orthorhombic CaGd$_2$BeO$_5$ (#33), (010) surface plane, slab: large by the study of adsorption in HSE06+D4 (starting from r2SCAN's structures) => adsorption energy E$_{ads}$ of OH calculated using HSE06 with the D4 dispersion correction -0.13 eV
monoclinic PbTi$_2$O$_6$ (#12), (10-1) surface plane by the study of adsorption in HSE06+D4 (starting from r2SCAN's structures) => adsorption energy E$_{ads}$ of OH calculated using HSE06 with the D4 dispersion correction 1.092 eV
LaY3O6 (Ia-3), (111) surface by the study of adsorption in HSE06+D4 (starting from r2SCAN's structures) => adsorption energy E$_{ads}$ of OH calculated using HSE06 with the D4 dispersion correction 1.01 eV
trigonal FeAs$_2$O$_6$ (#162), (0001) surface plane, slab: large by the study of adsorption in HSE06+D4 (starting from r2SCAN's structures) => adsorption energy E$_{ads}$ of OH calculated using HSE06 with the D4 dispersion correction -0.08 eV
tetragonal CuAu$_5$Si (#123), (001) surface plane by the study of adsorption in HSE06+D4 (starting from r2SCAN's structures) => adsorption energy E$_{ads}$ of OH calculated using HSE06 with the D4 dispersion correction -1.10 eV, energy of adsorption of oxygen from D4-corrected HSE06 0.56 eV, HSE06+D4 adsorption energy difference ΔE_O* − ΔE_OH* 1.66 eV
rhombohedral K$_2$Hf(BO$_3$)$_2$ (#166), (0001) surface plane by the study of adsorption in HSE06+D4 (starting from r2SCAN's structures) => adsorption energy E$_{ads}$ of OH calculated using HSE06 with the D4 dispersion correction 2.444 eV
ThNi2Zn9 (I41/amd), (210) surface by the study of adsorption in HSE06+D4 (starting from r2SCAN's structures) => adsorption energy E$_{ads}$ of OH calculated using HSE06 with the D4 dispersion correction -1.80 eV, energy of adsorption of chlorine from D4-corrected HSE06 -2.52 eV, HSE06+D4 adsorption energy difference ΔE_Cl* − ΔE_OH* -0.71 eV
cubic spinel ZnIn$_2$O$_4$, (100) surface plane by the study of adsorption in HSE06+D4 (starting from r2SCAN's structures) => adsorption energy E$_{ads}$ of OH calculated using HSE06 with the D4 dispersion correction 1.58 eV
YPd2Zn9 (I41/amd), (110) surface by the study of adsorption in HSE06+D4 (starting from r2SCAN's structures) => adsorption energy E$_{ads}$ of OH calculated using HSE06 with the D4 dispersion correction -1.38 eV, energy of adsorption of chlorine from D4-corrected HSE06 -2.13 eV, HSE06+D4 adsorption energy difference ΔE_Cl* − ΔE_OH* -0.75 eV
rhombohedral La$_6$MoO$_{12}$ (#148), (0001) surface plane by the study of adsorption in HSE06+D4 (starting from r2SCAN's structures) => adsorption energy E$_{ads}$ of OH calculated using HSE06 with the D4 dispersion correction 1.11 eV
(2 1 0) SmNi2Zn9 surface (I4_1/amd, No. 141) by the study of adsorption in HSE06+D4 (starting from r2SCAN's structures) => adsorption energy E$_{ads}$ of OH calculated using HSE06 with the D4 dispersion correction -1.54 eV, energy of adsorption of chlorine from D4-corrected HSE06 -2.39 eV, HSE06+D4 adsorption energy difference ΔE_Cl* − ΔE_OH* -0.85 eV
Ta6SnSb (Pm-3), (110) surface by the study of adsorption in HSE06+D4 (starting from r2SCAN's structures) => adsorption energy E$_{ads}$ of OH calculated using HSE06 with the D4 dispersion correction -2.737 eV